We ran r²SCAN+U on tetragonal O9 Rb2 V4 (P42/m) and found that its formation energy from the elements is -2.5 eV per atom.

When Hf2ZrB6 (P6/mmm) is calculated with r2SCAN meta-GGA, the formation energy from the elements is -1.1 eV per atom.

We ran r2SCAN meta-GGA on tetragonal Cd1 Pt6 Sn1 (P4/mmm) and found that its formation energy from the elements is -0.3 eV per atom.

We ran r2SCAN meta-GGA on tetragonal Ag3 Ba2 Ga1 Zn4 (P-4m2) and found that its formation energy from the elements is -0.2 eV per atom.

We ran r²SCAN+rVV10 on triclinic C4H16B5NO11 (P1) and found that its formation energy from the elements is -1.3 eV per atom.

We ran r²SCAN+rVV10 on RbTlZrBr6 (P-31c) and found that its formation energy from the elements is -1.5 eV per atom.

We ran r2SCAN meta-GGA on Mg2PtCu (Pmmm) and found that its formation energy from the elements is -0.5 eV per atom.

When LiH2At (Cmcm) is calculated with r²SCAN+rVV10, the formation energy from the elements is -0.6 eV per atom.